TiN(100), starting from the clean surface, with 5.6 N per nm² each exchanged for 2 O (surface area of 0.71 nm² per cell) was studied in r²SCAN+rVV10 (remark: a rebuilt layer, which a real surface needn't reach; from a provisional projection), where its mean O-Ti ICOHP (added O bonded to 2 Ti) equals -5.88 eV and its mean O-Ti bond order ICOBI (added O bonded to 2 Ti) equals 0.97.